With r2SCAN meta-GGA, we obtain for Mg2SnO4 in P4122 an energy above the hull (EAH) of 0.0 meV atom⁻¹, a cohesive energy per atom of 5.09 eV/atom, a crystal density of 4.76 g/cm³ and a DFT+SOC formation energy of -2.508 eV/atom. Measurements on Mg2SnO4 (Fd-3m) find a density of 4.74 g/cm³.

With r2SCAN meta-GGA, we obtain for AgCoS2 in R-3m an energy above the hull (EAH) of 0.0 meV atom⁻¹, a cohesive energy per atom of 3.78 eV/atom and a crystal density of 5.59 g/cm³.

Calculations on LuY15O24 in C2 with r2SCAN meta-GGA yield an energy above the hull (EAH) of 1 meV atom⁻¹, a cohesive energy per atom of 7.23 eV/atom and a crystal density of 5.29 g/cm³.

With r²SCAN+rVV10, we obtain for KInTe2 in I4/mcm an energy above the hull (EAH) of 0.0 meV atom⁻¹, a cohesive energy per atom of 3.03 eV/atom, a crystal density of 5.01 g/cm³ and a DFT+SOC formation energy of -0.877 eV/atom.